Computed values

Compound & Space group & Functional & Magnetic moment [μB/atom] \\
\hline
hexagonal Fr$_{6}$Te$_{2}$S & P-62m & r2SCAN+rVV10 & 0.00 \\
triclinic MgSO$_{4}$·4H$_{2}$O & P1 & r2SCAN+rVV10 & 0.00 \\
TiIr2O7 & P21 & r2SCAN+rVV10 & 0.00 \\
Fe2SeS2 & P21/c & r2SCAN+rVV10 & 0.00 \\